Calculated properties

La2Si2O7 (amorphous), reaction La-O + H2S → La-SH + H-O of one molecule with one La-O bond, attack at La 9-fold coordinated by O, leaving O 3-fold coordinated by La at 95° and 138° to the reacting bond, one 2.64 Å bond chosen for low TS and product energies
functional: r²SCAN+rVV10
remark: this method missed its lab check on reaction energies; a learned potential made the glass; other bonds change too; the search is unsure in glasses with a metal; the attacked bond doesn't fully break
reaction energy ΔE referenced to the isolated molecule and the bare glass, negative if favorable: -1.21 eV

CH3CHCH2N(CH3)CH3* → CH3CHCHN(CH3)CH3* + H* on the Al-terminated Ni2Al3(10-11) surface
functional: optB88-vdW//rev-vdW-DF2
remark: not checked against measurements
energy of reaction with all species adsorbed separately: -0.15 eV

the reaction Si2H6* → SiH3SiH2* + H* on Ir(111) precovered with 2.5 Me-amd per nm², 1.61 nm² cell, Me-amd: N,N'-dimethylacetamidinate
functional: rev-vdW-DF2
remark: not checked against measurements; it may split as it lands; a bond is so stretched that an adsorbate may be little more than its pieces
energy of reaction with all species adsorbed separately: -2.13 eV

elementary step CNH* → NH* + C* on CoAl(110) with mixed Al/Co termination
functional: rev-vdW-DF2
remark: not checked against measurements
energy of reaction with all species adsorbed separately: -0.39 eV

formation of cyclo[C(O)CH2CH2CHCHCH2CH2CH]* and H* from cyclo[CH(O)CH2CH2CHCHCH2CH2CH]* on the Pt(111) facet
functional: r²SCAN+rVV10//rev-vdW-DF2
remark: not checked against measurements
energy of reaction with all species adsorbed separately: -1.00 eV

cyclo[C(CHO)CHCHCHCH]* + O* → cyclo[C(CO)CHCHCHCH]* + OH* on Rh(100)
functional: optB88-vdW//rev-vdW-DF2
remark: not checked against measurements
energy of reaction with all species adsorbed separately: 0.03 eV

hydroxylated rutile SnO2(110) at terminal and bridging OH coverages of 4.7 and 4.7 per nm², reaction O-H* + GaCl3 → O-GaCl2* + HCl (first ligand exchange), slab model with a 1.29 nm² lateral cell
functional: r²SCAN+rVV10
remark: not checked against measurements; sensitive to the slab's thickness
reaction energy after desorption of the gaseous product, relative to the separated reactants: -0.44 eV
reaction energy ΔE, separated reactants → separated products, at the most favorable site found: -0.85 eV
reaction energy from separated reactants to adsorbed products, before desorption: -0.86 eV
energy of desorption of the gaseous product: 0.42 eV

RuCl4 + Al → RuCl3 + AlCl (all species adsorbed on Al/Ru-terminated RuAl(110))
functional: optB88-vdW//rev-vdW-DF2
remark: this method puts whole depositions too far uphill
energy of reaction with all species adsorbed separately: 0.00 eV

CH3C(CH3)NH* dissociation to CH3C(CH2)NH* + H* on the HfN(100) surface exposing both Hf and N
functional: optB88-vdW//rev-vdW-DF2
remark: not checked against measurements
energy of reaction with all species adsorbed separately: -0.48 eV

otherwise adsorbate-free Si0.5Ge0.5(001) 2×1 surface, epitaxially strained to Si (−2.0%), reaction AlCl2* → AlCl* + Cl* (decomposition of an adsorbed fragment; the group's Cl moves to a surface Si atom that is two bonds from its site, and its Al atom bonds to a surface Si atom that is bonded to its site) at the two atoms of one dimer (Si-AlCl2 and Si-Cl), slab model with a 2.36 nm² lateral cell
functional: r²SCAN+rVV10
remark: not checked against measurements; one random arrangement of the alloy; the surface rearranged as it relaxed
energy change of the reaction: 0.06 eV
ΔE to the best-site product found: -0.28 eV

CH3CCHC(CH3)O* → CH3CCHCCH3* + O* on the Al-terminated NiAl(100) surface
functional: rev-vdW-DF2
remark: not checked against measurements
energy of reaction with all species adsorbed separately: -1.27 eV

OH-covered a-SiO2 with 4.1 OH nm⁻², reaction O-H* + O-TiBr3* → (O)2TiBr2* + HBr (later ligand exchange; following O-H* + TiBr4 → O-TiBr3* + HBr; the grafted Ti is bonded to one O and one OH of the surface), slab model with a 1.45 nm² lateral cell
functional: RPBE//r²SCAN+rVV10
remark: not checked against measurements; one patch of a glass that a learned potential made
ΔE to the non-interacting products (reaction energy): -0.06 eV
pre-desorption reaction energy (to adsorbed products): -0.01 eV
energy of desorption of the gaseous product: -0.05 eV

reaction Al(C2H5)Cl2* → Al(C2H5)Cl* + Cl* on Al-terminated D023-ZrAl3(110)
functional: RPBE//rev-vdW-DF2
remark: this method puts whole depositions too far uphill
energy of reaction with all species adsorbed separately: -0.11 eV

x = 1.75 composition of a-SiOₓ modeled by Si40O70, reaction Si-Si + HBr → Si-Br + H-Si of one molecule with one Si-Si bond, bond length 2.3 Å (site chosen for a low product energy), attacked Si bonded to 3 O and 1 Si, leaving Si bonded to 3 O and 1 Si, angles to the bond 110°, 110° and 111°
functional: r²SCAN on r²SCAN+rVV10 geometries
remark: the same calculation in r2SCAN+rVV10 missed its lab check on reaction energies; the glass is a bond-switching model
reaction energy ΔE referenced to the isolated molecule and the bare glass, negative if favorable: -0.45 eV

cyclo[CCHCHCHCH]* + * → cyclo[CCCHCHCH]* + H* on Al/Cu-terminated CuAl(001) of the η2 phase, Miller indices referred to axes with b < c < a
functional: r²SCAN+rVV10//rev-vdW-DF2
remark: not checked against measurements
energy of reaction with all species adsorbed separately: 0.35 eV

hydrogen-terminated germanium (110) with one Ge-H bond per top-layer atom, etch step (*Ge)(*GeH)GeF2 → the surface without it + GeF2(g) (GeF2 leaving; once the site has reacted with 1 HF), simulation box with 1.36 nm² in-plane area
functional: RPBE//r²SCAN+rVV10
remark: not checked against measurements
reaction energy to the pre-desorption adsorbed state: 0.11 eV

the reaction O3* → O2* + O* on Ru(0001) precovered with 2.9 PF3 per nm², 1.02 nm² cell
functional: r²SCAN+rVV10//rev-vdW-DF2
remark: not checked against measurements; an adsorbed state may be short-lived; only a state on top of the layer, and a chemisorbed one may have been missed; it may split as it lands
energy of reaction with all species adsorbed separately: -6.95 eV

reaction TiCp2* → Ti(Cp)* + (Cp)* on Si/Ti-terminated Ti5Si3(0001)
functional: optB88-vdW//rev-vdW-DF2
remark: this method puts whole depositions too far uphill; the program warned about an electronic state
energy of reaction with all species adsorbed separately: -0.25 eV

SiH3CH3* → CH3* + SiH3* on silicon-terminated tetragonal WSi2(112) with 12.9 preadsorbed O/nm², slab area 1.24 × 10⁻¹⁴ cm² per cell
functional: rev-vdW-DF2
remark: not checked against measurements; the surface itself rearranges; may include a further rebuilding of the surface
energy of reaction with all species adsorbed separately: 0.06 eV

H loss from CH2N* to give HCN* and H* on the Si-terminated (110) facet of Mo3Si already carrying 17.7 Si adatoms per nm², slab area 1.35 × 10⁻¹⁴ cm² per cell
functional: RPBE//rev-vdW-DF2
remark: not checked against measurements; the surface itself rearranges; the layer rearranges into a higher form than its reference, and a lower one may exist; the layer rearranges into a lower form than its reference; the search may have missed a lower arrangement of the layer
energy of reaction with all species adsorbed separately: 0.61 eV

reaction Ti(cyclo[CCHCHCHCH])* → Ti* + cyclo[CCHCHCHCH]* on Si/Ti-terminated C54-TiSi2(131) (axes a < b < c)
functional: optB88-vdW//rev-vdW-DF2
remark: this method puts whole depositions too far uphill
energy of reaction with all species adsorbed separately: 0.42 eV

the reaction TaNI4* → TaNI3* + I* on N-terminated ε-TaN(10-11)
functional: optB88-vdW//rev-vdW-DF2
remark: this method puts whole depositions too far uphill
energy of reaction with all species adsorbed separately: -1.37 eV

chlorine-assisted abstraction BH3* + Cl* → BH2* + HCl* on Mo(321) precovered with 7.2 Cl per nm², slab area 1.11 × 10⁻¹⁴ cm² per cell
functional: rev-vdW-DF2
remark: not checked against measurements; the layer rearranges into a higher form than its reference, and a lower one may exist
energy of reaction with all species adsorbed separately: 1.54 eV

adsorbed CuCl splitting into Cu* and Cl* on the Al-terminated θ-CuAl2 (001) facet precovered with 6.2 C2H5 per nm², slab area 1.46 × 10⁻¹⁴ cm² per cell
functional: rev-vdW-DF2
remark: this method puts whole depositions too far uphill; the surface itself rearranges; the layer rearranges into a lower form than its reference; an adsorbed atom has sunk below the surface; the layer has a lower arrangement that the search missed
energy of reaction with all species adsorbed separately: -0.65 eV

adsorbate-free GaAs(110), etch step (*As)2(*AsH)GaF → the surface without it + GaF(g) (GaF leaving; once the site has reacted with 1 HF), simulation box with 1.35 nm² in-plane area
functional: r²SCAN+rVV10
remark: not checked against measurements
net energy change of the reaction ending in isolated products: 2.73 eV
desorption energy E_des of the volatile product: 1.05 eV

a-GaF3, ligand transfer F* + Hacac → acac* + HF, which hands acac to a top Ga atom (originally bonded to 5 F), periodic surface cell, 1.39 nm² in area
functional: HSE06-D3(BJ)//r²SCAN+rVV10
remark: not checked against measurements; one site of one small amorphous model; other bonds change too
reaction energy from the separated reactants to the adsorbed products, before desorption: -1.04 eV

β-Si3N4(0001) with 6.0 NH2 and 6.0 NH per nm², reaction N-H* + N-Ti(OiPr)3* → (N)2Ti(OiPr)2* + iPrOH (later ligand exchange; following N-H* + Ti(OiPr)4 → N-Ti(OiPr)3* + iPrOH; the grafted Ti is bonded to one NH of the surface), 1.50 nm² cell
functional: HSE06-D3(BJ)//r²SCAN+rVV10 with a ωB97M-V cluster correction
remark: not checked against measurements; may be largely strain
E(separated products) − E(initial state): 1.50 eV
energy of reaction to the adsorbed products, without desorption: 0.91 eV
volatile by-product desorption energy: 0.59 eV

Co(acac)3* + O* → Co(CH3C(O)CHC(CH2)O)(acac)2* + OH* on Co(0001), acac: acetylacetonate
functional: optB88-vdW//rev-vdW-DF2
remark: this method puts whole depositions too far uphill
energy of reaction with all species adsorbed separately: 0.11 eV

amorphous GeSe, reaction Ge-Se + NH3 → Ge-NH2 + H-Se of one molecule with one Ge-Se bond, mean over 3 typical bonds
functional: PBE0-D3(BJ) on r²SCAN+rVV10 geometries
remark: the same calculation in r2SCAN+rVV10 missed its lab check on reaction energies; a learned potential made the glass; many such bonds gave no path; at some sites the attacked bond doesn't fully break
reaction energy ΔE referenced to the isolated molecule and the bare glass, negative if favorable: 1.25 eV

reaction cyclo[CH2CH2CH2CHCHCH]* → chd* + H* on Si-terminated hexagonal MoSi2(10-11), chd: 1,3-cyclohexadiene
functional: RPBE//rev-vdW-DF2
remark: not checked against measurements
energy of reaction with all species adsorbed separately: -0.05 eV

reaction Ni(iPr-dad)2* + O* → Ni(iPr-dad)* + CH3CH(CH3)NCH(O)CHNCH(CH3)CH3* on Ni(111), iPr-dad: 1,4-diisopropyl-1,4-diazabutadiene
functional: optB88-vdW//rev-vdW-DF2
remark: this method puts whole depositions too far uphill
energy of reaction with all species adsorbed separately: 0.29 eV

formation of Mo(CO)6* and NH3* from Mo(NH3)(CO)6* on the Mo/N-terminated (001) facet of β-phase Mo2N
functional: rev-vdW-DF2
remark: this method puts whole depositions too far uphill; the program warned about an electronic state
energy of reaction with all species adsorbed separately: -1.93 eV